DFT results

[PBE0-D3(BJ)//ωB97X-D3(BJ)] the gas-phase dissociative ionization e⁻ + In(allyl) → In⁺ + allyl + 2 e⁻ (remark: not checked against measurements; a structure keeps a stray imaginary mode): thermochemical reaction threshold ΔE(0 K) = 7.67 eV
[CCSD(T)//ωB97X-D3(BJ)] the gas-phase dissociative ionization e⁻ + AuMe2 → AuMe⁺ + CH3 + 2 e⁻ (remark: not checked against measurements): thermochemical reaction threshold ΔE(0 K) = 10.46 eV
[PBE0-D3(BJ)//ωB97X-D3(BJ)] gas-phase dissociative electron attachment e⁻ + Ti(MeCp)Br3 → Ti(MeCp)Br2 + Br⁻ (remark: not checked against measurements): thermochemical reaction threshold ΔE(0 K) = -0.30 eV
[B2GP-PLYP-D3(BJ)//ωB97X-D3(BJ)] electron-impact dissociative attachment of SnClBr3 gas forming SnClBr2 and Br⁻ (remark: not checked against measurements): thermochemical reaction threshold ΔE(0 K) = -0.28 eV
[ωB97M-V//ωB97X-D3(BJ)] gas-phase dissociative electron attachment e⁻ + AcOnBu → CH3C(O)OCH2⁻ + nPr, parent molecule: butyl acetate (remark: not checked against measurements): thermochemical reaction threshold ΔE(0 K) = 3.20 eV
[ωB97M-V//ωB97X-D3(BJ)] reaction SbCl2Br(g) + e⁻ → SbClBr⁺(g) + Cl(g) + 2e⁻ (remark: not checked against measurements): thermochemical reaction threshold ΔE(0 K) = 11.54 eV
[CCSD(T)//ωB97X-D3(BJ)] OH⁻ formation via the gas-phase ion-pair process Al(OH) + e → OH⁻ + Al⁺ + e (remark: not checked against measurements): thermochemical reaction threshold ΔE(0 K) = 9.81 eV
[ωB97M-V//ωB97X-D3(BJ)] gas-phase dissociative ionization e⁻ + PdH(acac) → PdH + acac⁺ (rearranged) + 2 e⁻, acac: acetylacetonato (remark: not checked against measurements): thermochemical reaction threshold ΔE(0 K) = 10.69 eV
[CCSD(T)//ωB97X-D3(BJ)] the gas-phase ion-pair formation e⁻ + InMe(NMe3) → In(NMe3)⁺ + CH3⁻ + e⁻ (remark: not checked against measurements): thermochemical reaction threshold ΔE(0 K) = 6.98 eV
[r²SCAN-D4//ωB97X-D3(BJ)] gas-phase dissociative ionization e⁻ + Si(OH)(OMe)3 → Si(OH)(OMe)2⁺ + OCH3 + 2 e⁻ (remark: not checked against measurements): thermochemical reaction threshold ΔE(0 K) = 11.36 eV
[CCSD(T)//ωB97X-D3(BJ)] O⁺ fragment ion production via e⁻ + TaO(NH2)3 → Ta(NH2)3 + O⁺ + 2e⁻ in the gas phase (remark: not checked against measurements): thermochemical reaction threshold ΔE(0 K) = 21.88 eV
[r²SCAN-D4//ωB97X-D3(BJ)] the gas-phase dissociative electron attachment e⁻ + SiMe2(SH) → SiMe(SH) + CH3⁻ (remark: not checked against measurements): thermochemical reaction threshold ΔE(0 K) = 2.42 eV